Calculated properties

r²SCAN+rVV10 run on Ba₃GaSb₃ (space group No. 62) finished: field gradient Vzz (Ga) = -1.96 ×10²¹ V/m², field gradient's asymmetry (Ga) = 0.88, quadrupole coupling size (Ga) = 8.09 MHz, highest NQR line (Ga) = 4.54 MHz
r²SCAN+U run on Pb₂VF₈ (space group No. 12) finished: field gradient Vzz (Pb) = -13.5 ×10²¹ V/m², field gradient's asymmetry (Pb) = 0.86, field gradient Vzz (V) = 4.47 ×10²¹ V/m², field gradient's asymmetry (V) = 0.11, quadrupole coupling size (V) = 5.62 MHz, highest NQR line (V) = 1.20 MHz
DFT (r2SCAN) run on Tl₂Ra₃O₅Cl₂ (space group No. 139) finished: field gradient Vzz (Tl) = 12.7 ×10²¹ V/m², field gradient's asymmetry (Tl) = 0.00, field gradient Vzz (Cl) = 1.43 ×10²¹ V/m², field gradient's asymmetry (Cl) = 0.00, quadrupole coupling size (Cl) = 2.82 MHz, highest NQR line (Cl) = 1.41 MHz
r²SCAN+rVV10 run on ordered Hf₀.₅Zr₀.₅Se₃ (space group No. 6) finished: field gradient Vzz (Hf) = 3.67 ×10²¹ V/m², field gradient's asymmetry (Hf) = 0.53, quadrupole coupling size (Hf) = 299 MHz, highest NQR line (Hf) = 62.2 MHz, field gradient Vzz (Zr) = 0.85 ×10²¹ V/m², field gradient's asymmetry (Zr) = 0.45
DFT (r2SCAN) run on La₃YGe₂C (space group No. 71) finished: field gradient Vzz (Y) = -24.5 ×10²¹ V/m², field gradient's asymmetry (Y) = 0.03, field gradient Vzz (Ge) = -5.76 ×10²¹ V/m², field gradient's asymmetry (Ge) = 0.42, quadrupole coupling size (Ge) = 27.3 MHz, highest NQR line (Ge) = 4.48 MHz
DFT (r2SCAN) run on RhIr₂Al₃ (space group No. 123) finished: field gradient Vzz (Rh) = 0.86 ×10²¹ V/m², field gradient's asymmetry (Rh) = 0.00
r²SCAN+U+rVV10 run on Rb₃Mn₂Br₂Cl₅ (space group No. 139) finished: field gradient Vzz (Mn) = -0.45 ×10²¹ V/m², field gradient's asymmetry (Mn) = 0.00, quadrupole coupling size (Mn) = 3.56 MHz, highest NQR line (Mn) = 1.07 MHz, field gradient Vzz (Br) = 11.5 ×10²¹ V/m², field gradient's asymmetry (Br) = 0.00
DFT (r2SCAN) run on Nb₄ZnGe (space group No. 124) finished: field gradient Vzz (Nb) = 3.42 ×10²¹ V/m², field gradient's asymmetry (Nb) = 0.81, quadrupole coupling size (Nb) = 26.4 MHz, highest NQR line (Nb) = 4.16 MHz, field gradient Vzz (Zn) = 2.55 ×10²¹ V/m², field gradient's asymmetry (Zn) = 0.00
r²SCAN+rVV10 run on Rb₄K₃O₂I₃ (space group No. 71) finished: field gradient Vzz (O) = -0.99 ×10²¹ V/m², field gradient's asymmetry (O) = 0.33, quadrupole coupling size (O) = 0.614 MHz, highest NQR line (O) = 0.180 MHz
r²SCAN+rVV10 run on C₁₀H₁₈FN₇STe (space group No. 2) finished: field gradient Vzz (F) = 8.77 ×10²¹ V/m², field gradient's asymmetry (F) = 0.25
r²SCAN+rVV10 run on C₁₀H₈BrN₃O₂ (space group No. 2) finished: field gradient Vzz (Br) = 87.6 ×10²¹ V/m², field gradient's asymmetry (Br) = 0.13, quadrupole coupling size (Br) = 654 MHz, highest NQR line (Br) = 328 MHz
DFT (r2SCAN) run on Cu₂As₂O₇ (space group No. 12) finished: field gradient Vzz (Cu) = -15.2 ×10²¹ V/m², field gradient's asymmetry (Cu) = 0.01, quadrupole coupling size (Cu) = 81.0 MHz, highest NQR line (Cu) = 40.5 MHz, field gradient Vzz (As) = 14.4 ×10²¹ V/m², field gradient's asymmetry (As) = 0.31